Computed values

According to MS-PBEl, a (110) surface slab of BaZn (about 11 Å thick, with Ca for the outermost Ba) has a density of states within about 0.2 eV of the Fermi level of 0.737 states/eV per atom.
At the HSEsol level, a (100) slab of Rb2PdP2 [#63] (6.5 Å film) shows a calculated smallest direct gap of 1.151 eV.
According to DFT (r2SCAN), Sr4Cu3AgZn2 [#8] has a volume of 25.2 Å³ per atom.
At the DFT (r2SCAN) level, Al2SiTe [I-42d] shows a volume of 26.4 Å³ per atom.